{"compound": "the reaction HCHO* → CH2* + O* on Ir(111) precovered with 3.1 acac per nm²", "system": "1.61 nm² cell, acac: acetylacetonate", "method": "rev-vdW-DF2", "remark": "this method missed its lab check on clean surfaces' barriers; the layer has a lower arrangement that the search missed; the barrier may be too high, as the path starts above the reactants' lowest state; the search may have missed a lower arrangement of the layer", "energy of the transition state relative to the gas-phase reactant [eV]": 0.66}
{"compound": "CH3OH* → CH3O* + H* on Rh(111) precovered with 1.3 hfac nm⁻²", "system": "1.57 nm² cell, hfac: hexafluoroacetylacetonate", "method": "rev-vdW-DF2", "remark": "this method missed its lab check on clean surfaces' barriers; the barrier may be too high, as the path starts above the reactants' lowest state; any barrier to entering the layer is left out", "energy of the transition state relative to the gas-phase reactant [eV]": 0.12}
{"compound": "reaction Ru(PhEt)(chd)* → Ru(cyclo[CH2CHCHCHCHCH])(PhEt)* + H* on Ru(0001) precovered with 7.5 CO per nm²", "system": "1.59 nm² cell, PhEt: ethylbenzene, chd: 1,3-cyclohexadiene", "method": "rev-vdW-DF2", "remark": "this method missed its lab check on clean surfaces' barriers; any barrier to entering the layer is left out", "energy of the transition state relative to the gas-phase reactant [eV]": -1.31}
{"compound": "surface reaction CH3CH(CH3)OH* → CH3CH(CH3)O* + H* over Mo(110) in the presence of 2.3 adsorbed acac groups per nm²", "system": "1.75 nm² cell, acac: acetylacetonate", "method": "r²SCAN+rVV10//rev-vdW-DF2", "remark": "the same calculation in rev-vdW-DF2 missed its lab check on clean surfaces' barriers; the layer has a lower arrangement that the search missed; any barrier to entering the layer is left out", "energy of the transition state relative to the gas-phase reactant [eV]": -0.57}